DFT (r2SCAN) predicts that Zr4RhIr2 (R-3m) has a unscreened plasma energy of free electrons of 4.62 eV, a least unscreened plasma energy over polarisations of 4.52 eV, a lowest plasmon of 12.96 eV, a plasmonic quality −ε1/ε2 at 633 nm of 0.06, a sunlight absorbed by an opaque piece of 46 % and a daylight through a 10 nm film of 32 %.